Simulation summary

Compound & Space group & Theory & Density [g/cm3] & E$_{compound}$ − E$_{competing}$ phases [meV/atom] & Crystal binding energy relative to isolated atoms [eV per atom] \\
\hline
K$_{2}$Ag(HF$_{2}$)I$_{2}$ & C222$_{1}$ & r2SCAN+rVV10 & 4.15 & 29 & 3.20 \\